Simulation summary

compound; symmetry; functional; remark; E_form [eV per atom]
W₃Ta₂N₅; Cm; LDA; doubtful: it includes the strain energy of another functional's geometry; -0.92
LiSi₂; P3̄m1; MACE-MPA-0 (machine-learned potential); -; 0.04
Ni₂YLaSe₆; P4/mmm; PBEsol; doubtful: it includes the strain energy of another functional's geometry; -0.83
wurtzite beryllium telluride; P6₃mc; PBE; -; -0.35